DFT results

We ran r2SCAN molecular dynamics on the recoil ejection of Al from the surface of bare a-Al2O3 (Al sitting 1.23 Å below the top atom, 4-fold coordinated to substrate O, one run after a 19.55 eV kick straight out along the normal, lateral cell area 1.11 nm², 0 K) (remark: a learned potential made the glass) and found that its potential energy gain after 41.75 fs is 12.71 eV, its potential energy gain after 49.37 fs is 13.67 eV, its potential energy gain after 59.38 fs is 14.56 eV, its potential energy gain after 70.33 fs is 15.08 eV and its potential energy gain after 80.11 fs is 15.66 eV.
When the point defect Si_i in cubic La2O3 in Ia-3 is calculated with HSE06 (remark: this charge state isn't settled), the d_min(Si–O), q = +4 is 1.63 Å, the d_min(Si–O), q = +3 is 1.62 Å, the d_min(Si–O), q = +2 is 1.69 Å and the d_min(Si–O), q = 0 is 1.75 Å.
When an O atom (bonded to 2 In and 2 Zn at 1.97 to 2.25 Å) in indium zinc oxide (amorphous, 1 In per 2 Zn) (melt-quench model no. 5, without defects) is calculated with LAK on r2SCAN geometries (remark: such values missed their lab check; a learned potential made the glass), the ¹⁷O NMR quadrupolar coupling parameter C_Q is 1.58 MHz.
We ran HSE06 on r2SCAN geometries on an O atom (bonded to 4 Zn; to 3 Zn without the defect; 2.88 Å from the defect) at an O vacancy holding two H (charge 0; as two H on metals; the missing O was bonded to 3 In and 1 Zn; nearest metals In at 2.0 Å, In at 2.1 Å, Zn at 2.5 Å, In at 2.6 Å and Zn at 3.2 Å) in amorphous In-Ga-Zn oxide (In:Ga:Zn = 2:1:3) (remark: such values missed their lab check; a learned potential made the glass) and found that its ¹⁷O NMR quadrupolar coupling parameter C_Q is 2.20 MHz.
We ran PBEsol on r2SCAN geometries on an extra Ni atom in porous organosilicate glass (SiCOH) with two methyl groups to three Si (charge 0, mean over cells) (remark: not checked against measurements; the glass is a bond-switching model; a saddle is unconfirmed) and found that its Em for migration 10 Å away from the lowest-energy site is 1.40 eV.
We ran HSE06 on the point defect Ag_Si in β-Si3N4 (charge +1, spin 2, about Cs symmetry, nucleus: Ag with 4 N at 2.02 to 2.05 Å, part of the defect, 2.03 Å from the atom with the most spin) (remark: the ground state is unsure) and found that its spin density integrated over the atom's Voronoi cell is 0.624 electrons, its s-projected spin magnetization within the atom's PAW sphere is -0.014 electrons, its p-orbital spin population in the atom's PAW sphere is 0.028 electrons, its d-projected spin magnetization within the atom's PAW sphere is 0.577 electrons and its Nf↑ − Nf↓ in the atom's PAW sphere is 0.003 electrons.
When an O atom (bonded to 3 In and 1 Ga; 2.57 Å from the defect) at an O vacancy holding two H (charge 0; as two H on metals; the missing O was bonded to 3 In; nearest metals In at 1.9 Å, In at 2.1 Å, In at 2.3 Å, In at 3.1 Å and Ga at 3.4 Å) in amorphous In-Ga-Zn-O (In:Ga:Zn = 2:1:1) is calculated with r2SCAN (remark: not checked against measurements; a learned potential made the glass; with the core hole its sign may differ), the initial-state ΔBE(O 1s) vs. the O mean in the defect-free film is -0.10 eV and the O 1s BE shift (initial state only, same atom, defective minus pristine) is 0.21 eV.
We ran HSE06 on the C_B-C_B complex in BN in F-43m (charge +1, spin 1/2, about Cs symmetry, nucleus: B with 4 N at 1.55 to 1.57 Å, 2.34 Å from the atom with the most spin) and found that its ¹¹B nuclear quadrupole coupling eQV_zz/h is 0.34 MHz, its EFG asymmetry (Vxx − Vyy)/Vzz is 0.53, its spin density integrated over the atom's Voronoi cell is 0.022 electrons, its s-projected spin magnetization within the atom's PAW sphere is 0.004 electrons and its p-orbital spin population in the atom's PAW sphere is 0.009 electrons.
When a-SiO2 with free OH groups (restructured, HF uptake of 1.4 molecules nm⁻²) (1.45 nm² surface cell) is calculated with RPBE//r2SCAN+rVV10 (remark: a rebuilt layer, which a real surface needn't reach; one patch of a glass that a learned potential made), the shift of the vacuum level from the unmodified surface, relative to the potential deep in the slab is 0.07 eV.
When the surface reaction SiCl3N(C(CH3)(NCH3))(CH3)(ads) → Me-amd(ads) + SiCl3(ads) on CoSi2(110) (Co/Si termination) (Me-amd: N,N'-dimethylacetamidinate) is calculated with rev-vdW-DF2 (remark: this method missed its lab check; a lower, chelated state may have been missed; the saddle is mainly another motion than the bond's breaking), the forward barrier Ea,fwd, referenced to the adsorbed reactant is 0.62 eV.
When As on C's site next to N on C's site in C in Fd-3m (charge +1, spin 1/2, about Cs symmetry) is calculated with DD-PBE0 on HSE06 geometries, the total spin-up minus spin-down population of the As atoms is 0.01 electrons, the total spin-up minus spin-down population of the C atoms is 0.83 electrons and the total spin-up minus spin-down population of the N atoms is 0.17 electrons.
When a bilayer of GaSe-type GaInS2 (S-Ga-In-S from the bottom) on GaSe in AbbA CaaC stacking (sites lettered from the bottom, anions in capitals, strained to a common lattice) is calculated with LDA (remark: not checked against measurements), the energy difference ΔE from the AbbA BccB stacking order is 1.69 meV per unit cell, the vertical separation between the closest atomic planes of neighboring layers is 3.026 Å, the potential step (top vacuum minus bottom vacuum) is -376.4 mV, the rigid-layer shear mode frequency is 15.2 cm^-1 and the ω_LBM (rigid layers) is 26.6 cm^-1.
We ran r2SCAN+rVV10 on the band of the skeletal bend at CH bonded to two C and Ru (mixed with the bend of CH bonded to two C and Ru; the 2nd highest in wavenumber of 4 such; one mode per cell) at the reacting site after the step RuCp2 → C10H9Ru* + H* (RuCp2 dissociates at a C-H bond of a ring) on clean Ru(0001) (cell area 1.0 nm²) (remark: not checked against measurements; the product may have lower forms) and found that its infrared intensity I⊥ (per cell, field perpendicular to the surface plane) is 0.2 km/mol.
We ran r2SCAN+rVV10//rev-vdW-DF2 on H adsorbed on the Co/Si-terminated (100) surface of CoSi with 5.1 preadsorbed I atoms per nm² (surface cell area 1.17 nm²) (remark: the same calculation in rev-vdW-DF2 missed its lab check on clean surfaces; the search may have missed a lower arrangement of the layer; the slab's lower magnetic state isn't used) and found that its formation energy with H2(g) as the reference state is -0.28 eV and its adsorption energy difference from the bare surface (positive if weaker) is 0.01 eV.
We ran HSE06 on the S_Ge-In_Ge complex in α-Ge (charge-state-specific ground-state geometry) and found that its relaxation volume in charge state 0 is 14.0 Å3, its biaxial strain coefficient of the formation energy, (001) plane, tensile strain positive, charge state q = 0 is -82 meV/%, its dE_f/dε for uniaxial stress ∥ [110] (ε > 0 in tension, q = 0, min. over orientations) is -61 meV/% and its strain derivative of the defect formation energy for uniaxial stress along [110] (tensile strain positive), charge state 0, maximum over defect orientations is -19 meV/%.
When one F atom on free-standing graphene with a trivacancy is calculated with rev-vdW-DF2 on r2SCAN+rVV10 geometries (remark: barely checked against measurements), the adsorption energy E_ads at the most favourable site (referenced to the free atom, positive means bound) is 5.29 eV, the deepest-site binding energy relative to ½ F2 (negative if favourable) is -4.12 eV and the energy of the most stable site referenced to the pristine-sheet adatom is -3.40 eV.